- bare cobalt(0001), MoCl5 adsorbed on a full inhibitor layer of (dimethylamino)trimethylsilane (bound by SiMe3(NMe2) → SiC5H14N* + ½ H2; 2.0 per nm²), 1.47 nm² cell: r²SCAN+rVV10 (remark: the inhibitors move aside, over an unknown barrier) shortest distance from the molecule's Cl to the surface's Co 2.36 Å, shortest distance from the molecule's Mo to the surface's Co 2.37 Å, height of the precursor's Mo relative to the undisturbed layer's topmost non-H atom -3.1 Å, total Bader charge of the adsorbed molecule -1.70 e
- wurtzite-structure (B4) CoO(0001) with 5.7 bridging OH per nm², standing in for the native oxide of cobalt, HfCl4 adsorbed on a full inhibitor layer of aniline (bound by aniline + OH* → C6H6N* + H2O; 3.6 per nm²), 1.40 nm² cell: r²SCAN+rVV10 shortest distance from the molecule's Cl to the surface's Co 2.27 Å, shortest distance from the molecule's Hf to the surface's O 2.10 Å, height of the precursor's Hf relative to the undisturbed layer's topmost non-H atom -2.2 Å, total Bader charge of the adsorbed molecule -0.13 e